Computed values

A Zn atom (neighbours O at 1.94, 1.94, 1.99 and 2.05 Å; H at 2.13 Å; nearest metal Zn at 2.81 Å; 2.13 Å from the defect) at interstitial H (charge 0; as H on metal; nearest metals Zn at 1.8 Å, Zn at 2.1 Å, In at 2.6 Å, Zn at 2.8 Å and In at 3.1 Å) in melt-quenched amorphous InGaZnO₄ (quench rate 3 K/ps) was studied in LAK on r²SCAN geometries (remark: a learned potential made the glass; the structure isn't a minimum in HSE06; the isotropic part lacks core polarization; this form is never the stable one in HSE06), where its a_iso(⁶⁷Zn) equals -24.9 MHz, its principal ⁶⁷Zn HFCC (smallest in magnitude) equals -20.8 MHz, its principal ⁶⁷Zn hyperfine coupling constant of intermediate magnitude equals -25.7 MHz and its largest-magnitude principal component of the zinc-67 hyperfine interaction equals -28.2 MHz.